First-principles data

Task: estimate the r2SCAN result for an In atom (bonded to 5 O; 3.43 Å from the defect) at an O vacancy (charge +2; the missing O was bonded to 3 In; nearest metals In at 2.4 Å, In at 2.5 Å, Zn at 2.8 Å, In at 3.2 Å and In at 3.4 Å) in amorphous InZnO_x (In/Zn = 2/1) (remark: such values missed their lab check, which had only other elements; a learned potential made the glass).
Answer: ¹¹⁵In quadrupolar coupling constant C_Q 92 MHz and quadrupolar asymmetry 0.38